Computed values

At the GFN1-xTB (tight binding) level, 27R-SiC (uniaxially strained by +1% along [1$\bar{1}$00]) shows a harmonic mean of the directional hole effective masses of 0.866 m0. Experimentally, unstrained SiC (α, P63mc) has a hole mass of 1 m_e (weighted average). At the MACE-MPA-0 (machine-learned potential) level, tetragonal LaNdB$_4$C$_4$ (space group P4/m, No. 83) shows an average volume per atom of 11.2 Å³ per atom. At the PBE level, trigonal Ga$_2$Al$_3$BAs$_6$ (space group P3m1, No. 156) (strained +1.5% in shear between [11$\bar{2}$0] and [1$\bar{1}$00]) shows a calculated band gap of 0.00 eV. According to PBE, orthorhombic SnSi$_2$ (space group Imm2, No. 44) (strained +2.25% in shear between [010] and [001]) has a mean distance to the closest neighbouring atom of 2.453 Å, a shortest bond length from Sn to its first coordination sphere of 2.597 Å and a d$_{max}$ from Sn to its first coordination shell of 2.641 Å. At the PET-OMat-S+D3(BJ) (machine-learned potential) level, tetragonal Sr$_3$Hf$_2$SnO$_9$ (space group P4/mmm, No. 123) (under 2.5 GPa) shows an average volume per atom of 13.6 Å³ per atom. At the rVV10 level, a sheet of GeSb2S2Te2 (-0.8% biaxial strain in its plane) shows a mean distance to the closest neighbouring atom of 2.827 Å, a vertical height h between the lowest and highest atoms of 11.04 Å, a shortest bond length from Sb to its first coordination sphere of 2.716 Å and a d$_{max}$ from Sb to its first coordination shell of 3.199 Å. At the rev-vdW-DF2 level, orthorhombic PAsO$_4$ (space group Pnma, No. 62) ((100) in-plane biaxial strain of -1%) shows a ΔE vs. the undeformed cell of 1.382 meV/atom and a mean in-plane stress σ$_∥$ (positive = tensile) of -1.504 GPa. According to MACE-MPA-0 (machine-learned potential), hexagonal La$_2$CuP$_2$Se (space group P$\bar{6}$m2, No. 187) has a minimum optical phonon frequency ω$_{min}$ at the Γ point (imaginary modes negative) of 31.49 1/cm. At the rev-vdW-DF2 level, hexagonal PbZnS$_2$ (space group P$\bar{6}$m2, No. 187) (remark: doubtful) shows an electron effective mass of 0.22 m0. According to PBE, Hf4TiN5 (space group C2/m) has an average volume per atom of 11.4 Å³ per atom. According to r²SCAN, rhombohedral Gd$_2$SeO (space group R$\bar{3}$m, No. 166) (remark: doubtful: it includes the strain energy of another functional's geometry) has an E$_f$ of -2.41 eV/atom. According to PBE+D3(BJ), CaMgPCl (space group R3m) has an E$_f$ of -1.47 eV/atom.